Computed values

Task: estimate the AM05 result for MoO$_{9}$W$_{2}$ in Cmmm.
Answer: calculated direct band gap 1.029 eV

Task: estimate the HSE result for As$_{2}$O$_{2}$VY$_{2}$ in P-6m2 (at 2.5 GPa).
Answer: calculated bandgap energy 0.00 eV

Q: What does GGA-PBE give for HfSe$_{8}$Ti$_{2}$V in Pmmm?
A: The average DOS within approximately ±0.4 eV of the Fermi level is 0.440 states/eV per atom, the spin polarization near the Fermi level is 51.29 % and the largest on-site spin moment is 1.267 μB.

Task: estimate the rigid-ion Morse (force field) result for O$_{8}$Si$_{3}$Sn in P1 (remark: doubtful: it relaxed to a cell whose proportions differ from the given one's by over 8%).
Answer: lowest optical phonon frequency at Γ (imaginary shown as negative) 55.85 cm-1

Task: estimate the GGA-PBEsol result for GeSi$_{3}$ in R3m (-2% equibiaxial strain in (0001)) (remark: doubtful).
Answer: ΔE vs. the undeformed cell 11.12 meV atom⁻¹

Q: What does GLLB-SC give for MgO$_{2}$Zn in P-4m2 (+2.4% (001) biaxial strain, out-of-plane dimension fixed)?
A: The hole effective mass (harmonic mean over directions) is 1.158 m_e.

Q: What does LAK give for Fe$_{3}$Mn$_{3}$Sn$_{2}$ in P4mm (remark: doubtful)?
A: The average volume per atom is 16.3 Å^3/atom.

Task: estimate the GGA-PBEsol result for GeSnO3 in Amm2 (on the lattice of GeTiO3).
Answer: calculated bandgap energy 2.19 eV

Q: What does GGA-PBEsol give for O$_{10}$Ta$_{3}$V in Pm (+3% (001) biaxial strain, out-of-plane dimension fixed) (remark: doubtful)?
A: The hole effective mass (harmonic mean over directions) is 3.084 m_e.

Q: What does GGA-PBEsol give for Mn2ZrTiO6 in R3 (remark: not the ground state; doubtful)?
A: The formation enthalpy is -2.42 eV/atom.

Task: estimate the r²SCAN result for FeOs$_{2}$Sn in Fm-3m.
Answer: magnetization M 1.07 μB per atom

Task: estimate the MACE-MPA-0 (machine-learned potential) result for Cr2SeTe in P3m1 (remark: not the ground state).
Answer: average volume per atom 21.4 Å^3/atom